formula	space group	method	hole mass (harmonic mean over directions) [m_e]	highest zone-centre vibration of the computed cell [cm⁻¹]	energy of mixing from GaAlN2 and InAlN2 in the P3m1 structure [meV/atom]
Al3GaIn2N6	P31m	LDA	0.509	725.2	-4.671